Computed values

Within LC-ωPBE-D3(BJ)/SMD//B3LYP-D4, the breaking of the Si-N bond by HF2⁻(aq) in SiN_x modeled as the cluster Si(NH2)2(OH)-NH2 (microsolvated by 3 extra waters, 1 mol/L etchant, associative route, not the most favorable path found) (remark: this method missed its lab check; ωB97M-V's Si-N barriers are far below those from measured etch rates) is found to have a Gibbs free energy of activation ΔG‡ at 25 °C for the greatest climb from the reactants or any previously reached minimum of 37.3 kJ/mol.
Within ωB97M-V/C-PCM//B3LYP-D4, the aqueous cleavage of the Si-O bond of Si(OH)3-OSi(OH)3 (a cluster model of SiO2) by water (1 further explicit water, in pure water, associative path) (remark: this method missed its lab check) is found to have a Gibbs free energy of activation ΔG‡ at 25 °C for the greatest climb from the reactants or any previously reached minimum of 110.7 kJ/mol and a log10 of the Eyring rate constant per bond (s⁻¹) in pure water at 25 °C of -6.6.
Si–Si scission in Si(SiH3)(OH)2-SiH3 (Si cluster model) by HO2⁻ in water without O–O scission (3 extra explicit H2O, [etchant] = 1 M, associative pathway) was studied in ωB97M-V/C-PCM//B3LYP-D4 (remark: this method missed its lab check), where its Gibbs free energy of activation ΔG‡ at 25 °C for the greatest climb from the reactants or any previously reached minimum equals 28.4 kJ/mol and its log10 of the pseudo-first-order Eyring rate constant per bond in s⁻¹ at 25 °C and 1 mol/L etchant equals 7.8.
Within PBE0-D3(BJ)/SMD//B3LYP-D4, the reaction of B(OH)2–OB(OH)2 (model compound for B2O3) with HF and the H3O⁺ ion that cleaves the B–O linkage in water (explicit solvation by 3 extra waters, 1 molar etchant in preassociated form, associative channel) (remark: this method missed its lab check) is found to have a Gibbs free energy of activation ΔG‡ at 25 °C for the greatest climb from the reactants or any previously reached minimum of 52.9 kJ/mol and a log10 of the reaction rate per bond in 1/s from the Eyring equation at 25 °C with the preassociated etchant complex at 1 M of 3.5.
the acid hydrolysis of the Si-O bond in SiF3-OH by aqueous H3O⁺ (3 extra explicit H2O, [etchant] = 1 M, associative pathway) was studied in PBE0-D3(BJ)/SMD//B3LYP-D4 (remark: this method missed its lab check; probably too high, as the hydronium must stay beside the bond), where its Gibbs free energy of activation ΔG‡ at 25 °C for the greatest climb from the reactants or any previously reached minimum equals 66.3 kJ/mol and its log10 of the pseudo-first-order Eyring rate constant per bond in s⁻¹ at 25 °C and 1 mol/L etchant equals 1.2.
Within ωB97M-V/C-PCM//B3LYP-D4, the aqueous cleavage of the Ga-P bond of Ga(OH)2(H2O)-PH2 (a cluster model of GaP) by water (6 further explicit waters, in pure water, hydrolysis) (remark: this method missed its lab check; the metal has fewer neighbors than in many solids, so may react far more easily than its film; the metal may hold too few waters; ωB97M-V's barriers on metals are below measured ones) is found to have a Gibbs free energy of activation ΔG‡ at 25 °C for the greatest climb from the reactants or any previously reached minimum of 69.8 kJ/mol and a log10 of the Eyring rate constant per bond (s⁻¹) in pure water at 25 °C of 0.6.
the aqueous cleavage of the Si-O bond of SiF2-O in the ring SiF2O(SiH2O)2 (a cluster model of strained SiO2) by acid hydrolysis with H3O⁺ (microsolvated by 3 extra waters, 1 mol/L etchant, associative route, not the most favorable path found) was studied in PBE0-D3(BJ)/SMD//B3LYP-D4 (remark: this method missed its lab check; probably too high, as the hydronium must stay beside the bond), where its Gibbs free energy of activation ΔG‡ at 25 °C for the greatest climb from the reactants or any previously reached minimum equals 82.3 kJ/mol.
the aqueous cleavage of the Si-O bond of Si(OSiH3)F2-OSiH3 (a cluster model of SiO2) by HF (6 further explicit waters, etchant at 1 mol/L, an alternative to the lowest path found, associative path) was studied in LC-ωPBE-D3(BJ)/SMD//B3LYP-D4 (remark: this method missed its lab check), where its Gibbs free energy of activation ΔG‡ at 25 °C for the greatest climb from the reactants or any previously reached minimum equals 55.8 kJ/mol.
Within DLPNO-CCSD(T)/CBS//B3LYP-D4 plus ωB97M-V/SMD solvation, the aqueous cleavage of the Si-H bond of Si(BH3⁻)(SiH3)(OH)-H (a cluster model of silicon with boron) by water (3 further explicit waters, in pure water, an alternative to the lowest path found, dissociative path) (remark: this method missed its lab check; rough, as a constrained structure stands in for a saddle) is found to have a Gibbs free energy of activation ΔG‡ at 25 °C for the greatest climb from the reactants or any previously reached minimum of 163.7 kJ/mol.
Within ωB97M-V/SMD//B3LYP-D4, the aqueous cleavage of the Si-O bond of Si(OH)2-O in the ring Si(OH)2O(Si(OH)2O)3 (a cluster model of SiO2) by HF2⁻ (3 extra explicit H2O, [etchant] = 1 M, associative pathway) (remark: this method missed its lab check) is found to have a Gibbs free energy of activation ΔG‡ at 25 °C for the greatest climb from the reactants or any previously reached minimum of 46.1 kJ/mol, a log10 of the pseudo-first-order Eyring rate constant per bond in s⁻¹ at 25 °C and 1 mol/L etchant of 4.7 and a log k2 (Eyring, per bond, k2 in M⁻¹ s⁻¹, 25 °C, infinite dilution) of 8.9.
Within ωB97M-V/C-PCM//B3LYP-D4, the aqueous cleavage of the Si-N bond of Si(NH2)3-NH2 (a cluster model of silicon nitride) by acetic acid (microsolvated by 3 extra waters, 1 mol/L etchant, associative route, not the most favorable path found) (remark: this method missed its lab check; ωB97M-V's Si-N barriers are far below those from measured etch rates) is found to have a Gibbs free energy of activation ΔG‡ at 25 °C for the greatest climb from the reactants or any previously reached minimum of 37.5 kJ/mol.
the aqueous cleavage of the Si-N bond of Si(OH)2-NH in the ring Si(OH)2NH(SiH2NH) (a cluster model of silicon nitride) by HF with H3O⁺ (explicit solvation by 3 extra waters, 1 molar etchant in preassociated form, associative channel) was studied in PBE0-D3(BJ)/SMD//B3LYP-D4 (remark: this method missed its lab check; ωB97M-V's Si-N barriers are far below those from measured etch rates), where its overall free-energy barrier ΔG‡ (25 °C, largest climb from the reactants or any earlier minimum, even an off-pathway one) equals 12.3 kJ/mol and its log10 of the reaction rate per bond in 1/s from the Eyring equation at 25 °C with the preassociated etchant complex at 1 M equals 10.6.
the aqueous cleavage of the Ge-H bond of GeH(GeH3)2-H (a cluster model of germanium) by OH⁻ with N(CH3)4⁺ (3 extra waters included explicitly, relative to the preassociated etchant at 1 M, direct path without adduct, other than the lowest found) was studied in PBE0-D3(BJ)/SMD//B3LYP-D4 (remark: this method missed its lab check; ωB97M-V's barriers for Ge and SiGe are far above those from measured etch rates), where its Gibbs free energy of activation ΔG‡ at 25 °C for the greatest climb from the reactants or any previously reached minimum equals 117.8 kJ/mol.
the Si–O bond-breaking reaction of Si(OH)3-OGa(OH)2(H2O) (a molecular model of gallium silicate) with HF and H3O⁺ acting together in water (associative mechanism, not the lowest pathway located, 3 additional explicit waters, preformed etchant complex at 1 mol/L) was studied in ωB97M-V/C-PCM//B3LYP-D4 (remark: this method missed its lab check; the metal has fewer neighbors than in many solids, so may react far more easily than its film; the metal may hold too few waters; forms with a further bridge, which can be much lower, were left out), where its Gibbs free energy of activation ΔG‡ at 25 °C for the greatest climb from the reactants or any previously reached minimum equals 51.9 kJ/mol.
Within ωB97M-V/SMD//B3LYP-D4, the aqueous cleavage of the Ge-N bond of Ge(OH)3-NHGeH3 (a cluster model of germanium oxynitride) by F⁻ (3 extra explicit H2O, [etchant] = 1 M, associative pathway) (remark: this method missed its lab check) is found to have a Gibbs free energy of activation ΔG‡ at 25 °C for the greatest climb from the reactants or any previously reached minimum of 48.6 kJ/mol, a log10 of the pseudo-first-order Eyring rate constant per bond in s⁻¹ at 25 °C and 1 mol/L etchant of 4.3 and a log k2 (Eyring, per bond, k2 in M⁻¹ s⁻¹, 25 °C, infinite dilution) of 4.3.
Within LC-ωPBE-D3(BJ)/SMD//B3LYP-D4, the aqueous cleavage of the Si-O bond of Si(CH2NH2)(OH)2-OSiH3 (a cluster model of a low-k film or a silane's monolayer) by HF (3 extra explicit H2O, [etchant] = 1 M, associative pathway) (remark: this method missed its lab check) is found to have a Gibbs free energy of activation ΔG‡ at 25 °C for the greatest climb from the reactants or any previously reached minimum of 54.1 kJ/mol and a log10 of the pseudo-first-order Eyring rate constant per bond in s⁻¹ at 25 °C and 1 mol/L etchant of 3.3.
the aqueous cleavage of the Si-O bond of Si(OH)3-OH by HF2⁻ with NH4⁺ (explicit solvation by 3 extra waters, 1 molar etchant in preassociated form, associative channel) was studied in DLPNO-CCSD(T)/CBS//B3LYP-D4 plus ωB97M-V/SMD solvation (remark: this method missed its lab check), where its Gibbs free energy of activation ΔG‡ at 25 °C for the greatest climb from the reactants or any previously reached minimum equals 55.9 kJ/mol and its log10 of the reaction rate per bond in 1/s from the Eyring equation at 25 °C with the preassociated etchant complex at 1 M equals 3.0.
the Zn-O cleavage step in wet etching of In, Ga, Zn or Sn oxide (e.g. IGZO or ITO) with aqueous HF (cluster model Zn(OH)(H2O)2-OGa(OH)2(H2O)) (3 additional explicit waters, etchant concentration 1 mol/L, via initial coordination of the entering group to the metal) was studied in PBE0-D3(BJ)/SMD//B3LYP-D4 (remark: this method missed its lab check; the metal has fewer neighbors than in many solids, so may react far more easily than its film; the metal may hold too few waters; ωB97M-V's barriers on metals are below measured ones; forms with a further bridge, which can be much lower, were left out), where its Gibbs free energy of activation ΔG‡ at 25 °C for the greatest climb from the reactants or any previously reached minimum equals 27.7 kJ/mol and its log10 of the pseudo-first-order Eyring rate constant per bond in s⁻¹ at 25 °C and 1 mol/L etchant equals 7.9.
OH⁻-induced Si–Si cleavage of SiH(SiH3)(OH)-SiH3 in water (cluster model for Si) (3 extra explicit H2O, [etchant] = 1 M, associative pathway) was studied in LC-ωPBE-D3(BJ)/SMD//B3LYP-D4 (remark: this method missed its lab check), where its Gibbs free energy of activation ΔG‡ at 25 °C for the greatest climb from the reactants or any previously reached minimum equals 52.2 kJ/mol and its log10 of the pseudo-first-order Eyring rate constant per bond in s⁻¹ at 25 °C and 1 mol/L etchant equals 3.6.
the aqueous oxidation of the Ge-Ge bond of Ge(GeH3)F2-GeH3 (a cluster model of germanium) by peracetic acid (3 further explicit waters, etchant at 1 mol/L, an alternative to the lowest path found, one-step oxidation) was studied in r2SCAN-D4/SMD//B3LYP-D4 (remark: this method missed its lab check; ωB97M-V's barriers for Ge and SiGe are far above those from measured etch rates), where its Gibbs free energy of activation ΔG‡ at 25 °C for the greatest climb from the reactants or any previously reached minimum equals 58.3 kJ/mol.
Within r2SCAN-D4/SMD//B3LYP-D4, the aqueous cleavage of the Si-As bond of Si(OH)3-AsH2 (a cluster model of arsenic-doped silicon) by OH⁻ (3 further explicit waters, etchant at 1 mol/L, associative path) (remark: this method missed its lab check) is found to have a Gibbs free energy of activation ΔG‡ at 25 °C for the greatest climb from the reactants or any previously reached minimum of 58.3 kJ/mol and a log10 of the pseudo-first-order Eyring rate constant per bond in s⁻¹ at 25 °C and 1 mol/L etchant of 2.6.
Within ωB97M-V/C-PCM//B3LYP-D4, hydrolytic cleavage of the silicon–oxygen bond of the SiO2 model compound Si(OH)3-OSiH3 by H2O in an aqueous medium (extra explicit H2O: 2, medium: pure water, mechanism: associative) (remark: this method missed its lab check) is found to have a Gibbs free energy of activation ΔG‡ at 25 °C for the greatest climb from the reactants or any previously reached minimum of 105.2 kJ/mol and a log10 of the Eyring rate constant per bond (s⁻¹) in pure water at 25 °C of -5.6.
Within ωB97M-V/SMD//B3LYP-D4, the aqueous cleavage of the Si-H bond of Si(OSiH3)(SiH3)(OH)-H (a cluster model of silicon with oxygen) by OH⁻ (3 extra explicit H2O, [etchant] = 1 M, associative pathway) (remark: this method missed its lab check) is found to have a Gibbs free energy of activation ΔG‡ at 25 °C for the greatest climb from the reactants or any previously reached minimum of 45.0 kJ/mol, a log10 of the pseudo-first-order Eyring rate constant per bond in s⁻¹ at 25 °C and 1 mol/L etchant of 4.9 and a log k2 (Eyring, per bond, k2 in M⁻¹ s⁻¹, 25 °C, infinite dilution) of 7.6.
Within ωB97M-V/SMD//B3LYP-D4, the aqueous cleavage of the Si-N bond of Si(NH2)3-N(SiH3)2 (a cluster model of silicon nitride) by HF2⁻ (3 further explicit waters, etchant at 1 mol/L, associative path) (remark: this method missed its lab check; probably overstates the barrier, as another protonated group would leave first; ωB97M-V's Si-N barriers are far below those from measured etch rates) is found to have a Gibbs free energy of activation ΔG‡ at 25 °C for the greatest climb from the reactants or any previously reached minimum of 86.5 kJ/mol, a log10 of the pseudo-first-order Eyring rate constant per bond in s⁻¹ at 25 °C and 1 mol/L etchant of -2.4 and a log k2 (Eyring, per bond, k2 in M⁻¹ s⁻¹, 25 °C, infinite dilution) of -0.8.
the aqueous cleavage of the Si-Si bond of SiH2(SiH3)-SiH3 (a cluster model of silicon) by HO2⁻ (keeping its O-O bond) (3 further explicit waters, etchant at 1 mol/L, associative path) was studied in DLPNO-CCSD(T)/CBS//B3LYP-D4 plus ωB97M-V/SMD solvation (remark: this method missed its lab check; rough, as its top isn't a saddle), where its Gibbs free energy of activation ΔG‡ at 25 °C for the greatest climb from the reactants or any previously reached minimum equals 72.7 kJ/mol and its log10 of the pseudo-first-order Eyring rate constant per bond in s⁻¹ at 25 °C and 1 mol/L etchant equals 0.1.
Within PBE0-D3(BJ)/SMD//B3LYP-D4, the cleavage of the Si–O bond in Si(OH)3-OH by aqueous H2F3⁻ (microsolvated by 3 extra waters, 1 mol/L etchant, associative route, not the most favorable path found) (remark: this method missed its lab check) is found to have a Gibbs free energy of activation ΔG‡ at 25 °C for the greatest climb from the reactants or any previously reached minimum of 50.5 kJ/mol.
Within LC-ωPBE-D3(BJ)/SMD//B3LYP-D4, the breaking of the Si-N bond by HF2⁻(aq) in SiN_x modeled as the cluster Si(NHSiH3)(NH2)2-NH2 (microsolvated by 3 extra waters, 1 mol/L etchant, associative route, not the most favorable path found) (remark: this method missed its lab check; ωB97M-V's Si-N barriers are far below those from measured etch rates) is found to have a Gibbs free energy of activation ΔG‡ at 25 °C for the greatest climb from the reactants or any previously reached minimum of 35.0 kJ/mol.
Within PBE0-D3(BJ)/SMD//B3LYP-D4, aqueous-phase Ge-O bond scission by HF in the SiGe oxide model cluster Ge(OH)3-OSi(OH)3 (3 extra explicit H2O, [etchant] = 1 M, associative pathway) (remark: this method missed its lab check) is found to have a Gibbs free energy of activation ΔG‡ at 25 °C for the greatest climb from the reactants or any previously reached minimum of 28.3 kJ/mol and a log10 of the pseudo-first-order Eyring rate constant per bond in s⁻¹ at 25 °C and 1 mol/L etchant of 7.8.
Within PBE0-D3(BJ)/SMD//B3LYP-D4, the aqueous cleavage of the Si-O bond of SiF-O at a corner of the cube Si8O12, whose other corners bear H (a cluster model of SiO2) by H3PO4 (3 extra explicit H2O, [etchant] = 1 M, associative pathway) (remark: this method missed its lab check) is found to have a Gibbs free energy of activation ΔG‡ at 25 °C for the greatest climb from the reactants or any previously reached minimum of 70.7 kJ/mol and a log10 of the pseudo-first-order Eyring rate constant per bond in s⁻¹ at 25 °C and 1 mol/L etchant of 0.4.
the wet chemical oxidation of the Ge-Si bond in SiGe (cluster model Ge(SiH3)3-SiH3) by HO2⁻ in water (3 additional explicit water molecules, 1 M etchant, stepwise oxidation) was studied in PBE0-D3(BJ)/SMD//B3LYP-D4 (remark: this method missed its lab check; the vibrations don't confirm a saddle; a lower path may exist; ωB97M-V's barriers for Ge and SiGe are far above those from measured etch rates), where its Gibbs free energy of activation ΔG‡ at 25 °C for the greatest climb from the reactants or any previously reached minimum equals 37.6 kJ/mol and its log10 of the pseudo-first-order Eyring rate constant per bond in s⁻¹ at 25 °C and 1 mol/L etchant equals 6.2.
Within ωB97M-V/SMD//B3LYP-D4, the breaking of the Ge-O bond in a cluster model of GeO2, GeCl3-OGeH3, on reaction with F⁻ in the aqueous phase (3 extra explicit H2O, [etchant] = 1 M, associative pathway) (remark: this method missed its lab check; rough, as its top isn't a saddle) is found to have a Gibbs free energy of activation ΔG‡ at 25 °C for the greatest climb from the reactants or any previously reached minimum of 41.5 kJ/mol and a log10 of the pseudo-first-order Eyring rate constant per bond in s⁻¹ at 25 °C and 1 mol/L etchant of 5.5.
Within LC-ωPBE-D3(BJ)/SMD//B3LYP-D4, the aqueous cleavage of the Zr-N bond of ZrF3-NHZr(OH)3 (a cluster model of the oxidised surface of a nitride of Zr) by HF2⁻ (3 further explicit waters, etchant at 1 mol/L, an alternative to the lowest path found, a path on which the metal first binds the new group) (remark: this method missed its lab check; the metal has fewer neighbors than in many solids, so may react far more easily than its film; the metal may hold too few waters; ωB97M-V's barriers on metals are below measured ones; forms with a further bridge, which can be much lower, were left out) is found to have a Gibbs free energy of activation ΔG‡ at 25 °C for the greatest climb from the reactants or any previously reached minimum of 94.8 kJ/mol.